{"compound": "Hf2O", "space_group": "#58", "system": "Cl dopant on an O site, 1 in 8", "method": "LDA", "density of states within about 0.4 eV of the Fermi level [states/eV per atom]": 0.375}
{"compound": "CaIr2Sn2", "space_group": "#129", "system": "neutral Ir vacancy (4-fold site), 30-atom cell", "method": "LDA", "density of states within about 0.4 eV of the Fermi level [states/eV per atom]": 0.514}
{"compound": "TbRuGa3", "space_group": "#221", "system": "neutral Ru vacancy, 30-atom cell", "method": "PBEsol", "density of states within about 0.4 eV of the Fermi level [states/eV per atom]": 1.347, "spin polarisation near the Fermi level [%]": -68.11, "net spin moment of the cell [μB]": 35.5, "largest spin moment on one atom [μB]": 5.905}
{"compound": "ScTi2InC", "space_group": "#123", "system": "neutral In vacancy, 30-atom cell", "method": "r²SCAN", "density of states within about 0.4 eV of the Fermi level [states/eV per atom]": 0.790}
{"compound": "HfZr5N3", "space_group": "#65", "system": "neutral Zr vacancy (site 2 of 4), 36-atom cell", "method": "HSE06", "density of states within about 0.4 eV of the Fermi level [states/eV per atom]": 0.426}
{"compound": "CaCu2O3", "space_group": "#59", "system": "Ag dopant on a Cu site, 1 in 16", "method": "PBEsol", "remark": "doubtful: the cells may differ in a second way, such as a distortion that only some of them made, so their differences needn't come from the stated change", "density of states within about 0.4 eV of the Fermi level [states/eV per atom]": 0.250}
{"compound": "CrPt6Au", "space_group": "#123", "method": "r²SCAN", "density of states within about 0.4 eV of the Fermi level [states/eV per atom]": 1.049, "spin polarisation near the Fermi level [%]": 26.38, "largest spin moment on one atom [μB]": 2.935}
{"compound": "Pt2Pd9Cu", "space_group": "#123", "system": "Cd dopant on a Pd site (site 4 of 4), 11.1% Cd", "method": "PBEsol", "density of states within about 0.4 eV of the Fermi level [states/eV per atom]": 1.244}
{"compound": "Hf2Cr3Ir", "space_group": "#194", "method": "LDA", "density of states within about 0.4 eV of the Fermi level [states/eV per atom]": 0.914}
{"compound": "MnCuGa", "space_group": "#194", "system": "Ag dopant on a Cu site, 1 in 12", "method": "BEEF-vdW", "density of states within about 0.4 eV of the Fermi level [states/eV per atom]": 0.563, "spin polarisation near the Fermi level [%]": -33.23, "net spin moment of the cell [μB]": 35.47, "largest spin moment on one atom [μB]": 3.030}
{"compound": "Sr3Mg4Y", "space_group": "#123", "system": "neutral Sr-on-Y antisite defect, 32-atom cell", "method": "SCAN+rVV10", "density of states within about 0.4 eV of the Fermi level [states/eV per atom]": 0.866}
{"compound": "pentatungsten trisilicide", "space_group": "#15", "method": "MS-B86bl", "density of states within about 0.4 eV of the Fermi level [states/eV per atom]": 0.582}
{"compound": "IrRh6Zn", "space_group": "#123", "system": "Ag dopant on a Rh site (next to 4 Ir and 8 Rh), 1 in 24", "method": "r²SCAN", "density of states within about 0.4 eV of the Fermi level [states/eV per atom]": 0.970}
{"compound": "CuSnSb", "space_group": "#156", "system": "neutral Sn self-interstitial, 27-atom cell", "method": "LDA", "density of states within about 0.4 eV of the Fermi level [states/eV per atom]": 0.439}
{"compound": "Ir3Si", "space_group": "#140", "system": "Ta dopant on an Ir site (13-fold site), 1 in 24", "method": "vdW-DF-cx", "density of states within about 0.4 eV of the Fermi level [states/eV per atom]": 0.554}
{"compound": "IrNi6Cu", "space_group": "#123", "system": "Pt dopant on a Ni site (next to 4 Ir and 8 Ni), 1 in 24", "method": "r²SCAN", "density of states within about 0.4 eV of the Fermi level [states/eV per atom]": 1.031, "spin polarisation near the Fermi level [%]": -48.05, "largest spin moment on one atom [μB]": 0.832}
{"compound": "In5Se8", "space_group": "I-4m2", "system": "neutral In-on-Se antisite (3-fold site), 26-atom cell", "method": "HSE06", "density of states within about 0.4 eV of the Fermi level [states/eV per atom]": 0.153}
{"compound": "Cu9Al2Ge", "space_group": "P4/mmm", "system": "neutral Cu vacancy (site 1 of 4), 48-atom cell", "method": "PBEsol", "density of states within about 0.4 eV of the Fermi level [states/eV per atom]": 0.301}
{"compound": "Ca2Pt6Si3", "space_group": "#157", "system": "Sn dopant on a Si site, 1 in 9", "method": "BEEF-vdW", "density of states within about 0.4 eV of the Fermi level [states/eV per atom]": 0.410}
{"compound": "IrCu7", "space_group": "P4/mmm", "system": "neutral Cu vacancy (site 3 of 4), 32-atom cell", "method": "r²SCAN", "density of states within about 0.4 eV of the Fermi level [states/eV per atom]": 0.559}
{"compound": "Cr23C6", "space_group": "#225", "method": "SCAN", "density of states within about 0.4 eV of the Fermi level [states/eV per atom]": 0.781}
{"compound": "HfNbCoSi2", "space_group": "#12", "method": "r2SCAN+rVV10", "density of states within about 0.4 eV of the Fermi level [states/eV per atom]": 0.540}
{"compound": "HfZr3C2N2", "space_group": "Pmm2", "system": "Nb substituting for Zr (site 3 of 3), 1 in 12", "method": "r2SCAN+SOC", "density of states within about 0.4 eV of the Fermi level [states/eV per atom]": 0.251}
{"compound": "Co3N", "space_group": "P6322", "method": "LDA", "density of states within about 0.4 eV of the Fermi level [states/eV per atom]": 1.312, "spin polarisation near the Fermi level [%]": -33.73, "largest spin moment on one atom [μB]": 0.722}